Simulation summary

When HgZnSSe (P63mc) is calculated with LDA, the K0 is 70 GPa.
When AgCuIn2S2Te2 (C2) is calculated with PBEsol, the average volume per atom is 26.4 Å^3/atom.
When VNiP2 (P6_3/mmc, no. 194) is calculated with LDA, the E_form is -0.75 eV atom⁻¹.
When La2BaSe4 (Fd-3m, no. 227) is calculated with r2SCAN, the ρ is 4.575 g/cc, the average nearest-neighbor distance is 3.042 Å, the cell parameter a is 12.85 Å and the Ba-site bond length averaged over the 4 nearest neighbours is 3.124 Å.
Experiment gives GaN (phase not stated) a thermal conductivity of 2.3 W/(cm K) (single crystal, approximate value, dislocation density below mid 10^6). When cubic GaN is calculated with PET-OMat-S (machine-learned potential), the κl,avg (300 K) is 194.4 W/mK and the mean κ_lat of the monoisotopic crystal at T = 300 K is 277.7 W/mK.
We ran MACE-MPA-0 (machine-learned potential) on MgHfCu4Zn2 (P4/mmm) and found that its min. optical phonon freq. at Γ (imag. as negative) is 24.27 cm^-1.
We ran HSE06 on GaNb (Cmcm, no. 63) (-1.5% isotropic strain within the (010) plane) and found that its mean magnitude of the group velocity on the Fermi surface is 4.914 10⁵ m/s, its E(ε) − E(0) is 7.960 meV per atom and its mean biaxial stress (tension positive) is -5.178 GPa.
We ran PBEsol on HgZn2CdSeTe3 (Cm, no. 8) (biaxially strained by +2% in the (001) plane, cell otherwise fixed) and found that its E(ε) − E(0) is 7.175 meV per atom and its mean biaxial stress (tension positive) is 1.866 GPa.
When MgBeZn2S4 (R3m) is calculated with HSE06, the theoretical Eg^dir is 3.940 eV and the direction-averaged hole mass mh (harmonic mean) is 0.551 m₀.
We ran r²SCAN+D3(BJ) on rhombohedral WS2 (under 0.5 GPa pressure) and found that its volumetric change is -1.079 %.
When Ir2MoTi3 (Cmmm, no. 65) is calculated with LDA, the E_form is -0.77 eV atom⁻¹.
When InRh2Fe (Fm-3m, no. 225) is calculated with HSE06 (remark: without LO-TO splitting), the top zone-centre optical mode is 208 cm^-1.